According to HSE06, an In-on-Bi substitution (In_Bi) in intermetallic Ag₄SnBi (space group F4̄3m) (on 1 of 4 sublattice sites) has a density of states N(E) averaged over approximately E_F ± 0.4 eV of 0.290 states/eV per atom. At the vdW-DF2 level, a neutral vanadium vacancy defect (Va_V) in TiVO₄ (titanium vanadium oxide) (space group Pnc2) (simulation box of 24 atoms) shows a density of states N(E) averaged over approximately E_F ± 0.4 eV of 0.251 states/eV per atom, a degree of spin polarisation around E_F of -27.21 %, a total magnetization of the cell of 1 μ_B and a largest atomic spin magnetic moment of 0.302 μ_B. According to mBEEF, an As-on-P substitution (As_P) (next to 4 Sc, 4 Ti and 1 Zr) in ScZrTi₂P₂ (scandium zirconium titanium phosphide) (space group I4mm) (on 1 of 10 sublattice sites) has a density of states N(E) averaged over approximately E_F ± 0.4 eV of 0.719 states/eV per atom. According to PBEsol, Hf₂Mo₂C₃Si (space group P3m1) has a density of states N(E) averaged over approximately E_F ± 0.4 eV of 0.429 states/eV per atom. According to WC, La₆CN₂O₃ (space group C2/m) has a density of states N(E) averaged over approximately E_F ± 0.4 eV of 0.258 states/eV per atom. According to r²SCAN, Li substituting for Cu in Hf4CuGaC2 (space group P-6m2) (1 in 4) has a density of states N(E) averaged over approximately E_F ± 0.4 eV of 0.467 states/eV per atom. According to HISS, a neutral Te vacancy defect (v_Te) in AuAsTe (space group Pnma) (simulation box of 24 atoms) has a density of states N(E) averaged over approximately E_F ± 0.4 eV of 0.248 states/eV per atom. At the vdW-DF3-opt1 level, NbVB (space group I4/mmm) shows a density of states N(E) averaged over approximately E_F ± 0.4 eV of 0.470 states/eV per atom. At the r²SCAN level, CaCd₃O₄ (calcium cadmium oxide) (space group P4/mmm) shows a density of states N(E) averaged over approximately E_F ± 0.4 eV of 0.039 states/eV per atom. At the rMS-RPBEl level, La₂SnGe₂ (lanthanum tin germanide) (space group P4/mbm) shows a density of states N(E) averaged over approximately E_F ± 0.4 eV of 0.446 states/eV per atom. At the r²SCAN level, Hf substituting for Y in YNiAl5 (space group P4/mmm) (25% Hf) shows a density of states N(E) averaged over approximately E_F ± 0.4 eV of 0.297 states/eV per atom. According to r2SCAN-L, a neutral Nb vacancy defect (v_Nb) in intermetallic Nb₂Pd₉Bi (space group P4/mmm) (simulation box of 24 atoms) has a density of states N(E) averaged over approximately E_F ± 0.4 eV of 0.482 states/eV per atom. At the MS0 level, a neutral Rh-on-In antisite (Rh_In) in intermetallic Sc₃RhIn₃Sn₂ (space group P31m) (simulation box of 27 atoms) shows a density of states N(E) averaged over approximately E_F ± 0.4 eV of 0.389 states/eV per atom. According to PBEsol, ZrCo₃B₂ (zirconium cobalt boride) (space group R3̄m) has a density of states N(E) averaged over approximately E_F ± 0.4 eV of 0.560 states/eV per atom. At the HSE06 level, Pd₁₄InSb (palladium indium antimonide) (space group P4/mmm) shows a density of states N(E) averaged over approximately E_F ± 0.4 eV of 0.706 states/eV per atom. According to LAK, a Hf-on-Y substitution (Hf_Y) in intermetallic MgY₂Sn₉ (space group P4/mmm) (on 1 of 4 sublattice sites) has a density of states N(E) averaged over approximately E_F ± 0.4 eV of 0.421 states/eV per atom.